Computed values

* two hcp ruthenium(0001) electrodes joined by 7 carbon atoms per square nanometre, stacking from bottom to top, close-packed rows parallel: PBEsol + Landauer transport (remark: the same calculation in r2SCAN missed its lab check on sharp joins of pure metals; an idealized interface) resistance-area product 0.500 fΩ m², average electron reflection coefficient 45.8 %, Landauer G/A 0.9155 ×10¹⁵ S/m²